Calculated properties

Within PET-OMAD-S (machine-learned potential), a neutral silicon vacancy (next to 1 Mo, 1 Nb, 9 Si and 3 Ta) in TaNbMoSi6 (P2, monoclinic) (36-atom cell, chemical potentials of the pure elements) is found to have a formation energy E_f of 1.9 eV. Within PBEsol, a neutral Ti vacancy in TiIrO4 (Cmmm) (24-atom cell, from the pure elements) (remark: doubtful) is found to have a formation energy E_f of 9.6 eV. Within PBE, a neutral germanium vacancy (next to 3 Fe and 6 Sc) in ScFeGe (P31m, trigonal) (27-atom cell, chemical potentials of the pure elements) is found to have a formation energy E_f of 3.1 eV. A neutral Mo-on-Ta antisite in MoTaS2Se2 (P-6m2) (24-atom cell, from the pure elements) was studied in PBE (remark: doubtful: it includes the strain energy of another functional's geometry), where its formation energy E_f equals 0.5 eV. Within r²SCAN, the neutral nitrogen interstitial in marcasite-type RuSb2 (24-atom simulation cell, Ru-rich chemical potentials) (remark: doubtful: it includes the strain energy of another functional's geometry) is found to have a formation energy E_f of 2.8 eV. A neutral carbon vacancy in Ti5C2N3 (C2/m, monoclinic) (30-atom cell, chemical potentials of the pure elements) was studied in PBEsol, where its formation energy E_f equals 0.8 eV. Within TPSS, a neutral Sn vacancy in SnGe3SSe3 (R3m) (32-atom cell, from the pure elements) (remark: doubtful: it includes the strain energy of another functional's geometry) is found to have a formation energy E_f of 0.8 eV. A neutral nitrogen vacancy (site 3 of 3) in Ga2Al2N3P (Cm, monoclinic) (32-atom cell, chemical potentials of the pure elements) was studied in PET-MAD-S 1.6 (machine-learned potential), where its formation energy E_f equals 3.8 eV. Within PBEsol, a neutral niobium vacancy (site 2 of 2) in NaLiNb2O6 (R3, rhombohedral) (40-atom cell, chemical potentials of the pure elements) is found to have a formation energy E_f of 16.3 eV. Within r²SCAN, neutral antisite phosphorus on the arsenic sublattice in InGaPAs (Pmm2, orthorhombic) (32-atom cell, chemical potentials of the pure elements) is found to have a formation energy E_f of -0.1 eV. A neutral nitrogen self-interstitial in zincblende GaN (F-43m, cubic) (32-atom simulation cell, Ga-rich chemical potentials) was studied in AM05 (remark: doubtful: it includes the strain energy of another functional's geometry), where its formation energy E_f equals 6.1 eV. A neutral tungsten vacancy in tetragonal WSi2 (I4/mmm, tetragonal) (27-atom simulation cell, W-rich chemical potentials) was studied in PBE, where its formation energy E_f equals 3.2 eV. Within PET-OMAD-S (machine-learned potential), neutral antisite aluminum on the gallium sublattice in GaAlNAs (P3m1, trigonal) (36-atom cell, chemical potentials of the pure elements) is found to have a formation energy E_f of -1.1 eV. Neutral antisite germanium on the zinc sublattice in MgZnGe2O6 (R3, rhombohedral) (40-atom cell, chemical potentials of the pure elements) was studied in MACE-MPA-0 (machine-learned potential), where its formation energy E_f equals 1.8 eV. A neutral silicon vacancy in LaFeSi (P4/nmm, tetragonal) (24-atom cell, chemical potentials of the pure elements) was studied in PBEsol, where its formation energy E_f equals 4.1 eV. A neutral indium vacancy (6-fold site) in In2GaAlO6 (P1, triclinic) (30-atom cell, chemical potentials of the pure elements) was studied in PBE (remark: doubtful: it includes the strain energy of another functional's geometry), where its formation energy E_f equals 6.5 eV. Within PBEsol, a neutral nitrogen vacancy (next to 1 Ge and 2 Si) in GeSi5N8 (I-4, tetragonal) (28-atom cell, chemical potentials of the pure elements) is found to have a formation energy E_f of 4.3 eV. Within PBEsol, a neutral silicon vacancy (next to 1 Ge, 1 Si and 4 Ti) in HfTiSi3Ge (Cm, monoclinic) (24-atom cell, chemical potentials of the pure elements) is found to have a formation energy E_f of 0.9 eV. Neutral antisite germanium on the silicon sublattice (next to 3 Ge and 1 Si) in SiGe (Cm, monoclinic) (36-atom simulation cell, Ge-rich chemical potentials) was studied in PBEsol, where its formation energy E_f equals 0.0 eV. Within PBE+D3(BJ), the neutral lithium interstitial in Ge3Si3N8 (P-6, hexagonal) (28-atom cell, chemical potentials of the pure elements) (remark: doubtful: it includes the strain energy of another functional's geometry) is found to have a formation energy E_f of 1.1 eV. Within PBEsol, a neutral nickel vacancy in PdNi2 (P-3m1, trigonal) (27-atom simulation cell, Ni-rich chemical potentials) is found to have a formation energy E_f of 1.6 eV. A neutral Cd interstitial in PdCd3 (Pm-3m) (32-atom cell, Pd-rich) was studied in PET-OMat-S (machine-learned potential), where its formation energy E_f equals 2.5 eV. Within rev-vdW-DF2, a neutral sulfur vacancy (site 3 of 4) in Mo3ReS8 (Pmm2, orthorhombic) (24-atom cell, chemical potentials of the pure elements) is found to have a formation energy E_f of 3.3 eV. Within MACE-MPA-0+D3(BJ) (machine-learned potential), a neutral Sn vacancy in SnGeO4 (Pmn21) (24-atom cell, from the pure elements) is found to have a formation energy E_f of 11.3 eV. Neutral antisite selenium on the sulfur sublattice in Mo4SSe4Te3 (P3m1, trigonal) (48-atom cell, chemical potentials of the pure elements) was studied in r²SCAN+D3(BJ), where its formation energy E_f equals 0.3 eV. Within r²SCAN+rVV10, neutral antisite sulfur on the tungsten sublattice (site 2 of 2) in TaW2MoS8 (P3m1, trigonal) (36-atom cell, chemical potentials of the pure elements) (remark: doubtful: it includes the strain energy of another functional's geometry) is found to have a formation energy E_f of 5.9 eV. Within PBE, a neutral sulfur vacancy (site 3 of 3) in Cd3ZnS3Se (P3m1, trigonal) (32-atom cell, chemical potentials of the pure elements) is found to have a formation energy E_f of 2.8 eV. A neutral Hf-on-Rh antisite in HfRh3 (Pm-3m) (32-atom cell, Hf-rich) was studied in PET-OMAD-S (machine-learned potential), where its formation energy E_f equals -1.1 eV. Within PET-MAD-S 1.6 (machine-learned potential), a neutral In-on-Sc antisite in ScInN2 (R-3m) (28-atom cell, from the pure elements) is found to have a formation energy E_f of 4.8 eV. Within PBE, a neutral silicon vacancy (site 1 of 3) in Si5C2Ge3 (C2, monoclinic) (30-atom cell, chemical potentials of the pure elements) is found to have a formation energy E_f of 3.3 eV. A neutral Al-on-Cu antisite in CuAl2 (Cmmm) (36-atom cell, Cu-rich) was studied in PET-OMat-S (machine-learned potential), where its formation energy E_f equals 0.4 eV. The neutral nitrogen interstitial in HfZrH4 (C2/m, monoclinic) (24-atom cell, chemical potentials of the pure elements) was studied in PBE, where its formation energy E_f equals 0.1 eV.